Computed values

amorphous HfO2 with 6.7 OH/nm², reaction Mo(cht)(CO)3 → Mo(cht)(CO)2* + CO (Mo(cht)(CO)3 = tricarbonyl(cycloheptatriene)molybdenum), 1.19 nm² cell by ωB97M-V//r2SCAN+rVV10 (remark: r2SCAN+rVV10 missed its lab check on barriers; one patch of a glass that a learned potential made; the saddle may be that of another motion) => activation barrier from the adsorbed state 1.46 eV, transition-state energy relative to the separated reactants 0.20 eV
TiN(111), with a full layer of O in the places of the next N, and H on one O in three, reaction O-H* + CoCp(CO)2 → O-Co(CO)2* + CpH (CoCp(CO)2 = dicarbonyl(cyclopentadienyl)cobalt), 0.93 nm² cell by rev-vdW-DF2//r2SCAN+rVV10 (remark: not checked against measurements; a structure isn't fully relaxed) => reaction energy from the separated reactants to the adsorbed products 0.20 eV, energy of desorption of the volatile product 0.90 eV
amorphous SiO2 with 4.1 OH per nm², reaction O-H* + SiH2I2 → O-SiH2I* + HI at a full inhibitor layer of (dimethylamino)trimethylsilane (bound by SiMe3(NMe2) + H* → SiC3H9* + C2H7N; 2.8 per nm²), 1.45 nm² cell, gas at 10 Pa by transition-state theory on r2SCAN+rVV10 (remark: not checked against measurements; one patch of a glass that a learned potential made; the slab has a lower form; with estimated vibrations) => activation energy for reaction out of the adsorbed state from the Arrhenius equation at 400 °C 1.51 eV, log10 of the pre-exponential factor for the reaction from the adsorbed state in s⁻¹ at 400 °C 12.0, lg(k/s⁻¹) for the reaction starting from the adsorbed state, 400 °C 0.7, log10(k_rev/s⁻¹) at 400 °C 0.2, log10 of the fraction of impinging molecules that react at 400 °C -14.1